DFT results

crystal; case; theory; remark; result
V_O–H complex near the Al2O3/GaN(0001) interface; 2.7 Å into the amorphous Al2O3 from interface 1, the Ga face, (0001), of GaN against Al2O3; HSE06 hybrid DFT; "one site in one model; the passivant doesn't stay bonded at the defect; includes a wider rearrangement of the stack; its depth differs with its charge; this method missed its lab check"; transition level above valence band of GaN (+3/+1) 2.19 eV
a Ga vacancy near the interface of pseudomorphic Al0.5Ga0.5N on GaN(0001); 4.2 Å into the GaN from interface 2, the N face, (000-1), of GaN against Al0.5Ga0.5N, at a site bonded to 4 N; TASK; "one site in one model; the defect moves or rebonds away from this site; the same calculation in HSE06 missed its lab check"; transition level above valence band of GaN (+3/0) 0.06 eV
V_O + 2H defect close to the interface of SiO2 on the polar faces of GaN; 1.4 Å into the amorphous SiO2 from interface 2, the N face, (000-1), of GaN against SiO2; HSE06 hybrid DFT; "one site in one model; a metastable level; this method missed its lab check"; transition level above valence band of GaN (+1/0) 1.97 eV
an Al vacancy near the interface of pseudomorphic Al0.25Ga0.75N on GaN(0001); 1.0 Å into the Al0.25Ga0.75N from interface 2, the N face, (000-1), of GaN against Al0.25Ga0.75N, at a site bonded to 4 N; HSE06 hybrid DFT; "one site in one model; a metastable level; a broken-symmetry spin state; this method missed its lab check"; "transition level above valence band of GaN (+1/0) 0.69 eV; transition level below conduction band of GaN (+1/0) 2.52 eV; transition level above valence band of Al0.25Ga0.75N (+1/0) 0.91 eV; transition level below conduction band of Al0.25Ga0.75N (+1/0) 2.81 eV"
N vacancy near the Si3N4/polar-GaN interfaces; 1.5 Å into the amorphous Si3N4 from interface 1, the Ga face, (0001), of GaN against Si3N4; TASK; "one site in one model; the defect moves or rebonds away from this site; the same calculation in HSE06 missed its lab check"; transition level above valence band of GaN (+1/-1) 1.70 eV
near-interface N vacancy in Al2SiO5/GaN(0001); 4.1 Å into the GaN from interface 1, the Ga face, (0001), of GaN against Al2SiO5, at a site bonded to 4 Ga; HISS; "one site in one model; the same calculation in HSE06 missed its lab check"; "transition level above valence band of GaN (+3/+1) 0.83 eV; transition level above valence band of GaN (+1/0) 3.49 eV; transition level above valence band of GaN (0/-1) 3.57 eV"
an O vacancy near the interface of HfO2 on GaN(0001); 3.9 Å into the amorphous HfO2 from interface 2, the N face, (000-1), of GaN against HfO2, at a site bonded to 4 Hf; HSE06 hybrid DFT; "one site in one model; one charge is only metastable; the defect moves or rebonds away from this site; a lower structure may be missing; this method missed its lab check"; "transition level above valence band of GaN (+2/+1) 4.32 eV; transition level below conduction band of GaN (+2/+1) -1.11 eV; transition level above valence band of amorphous HfO2 (+2/+1) 5.20 eV; transition level below conduction band of amorphous HfO2 (+2/+1) 0.35 eV; transition level above valence band of GaN (+2/0) 3.50 eV; transition level below conduction band of GaN (+2/0) -0.28 eV"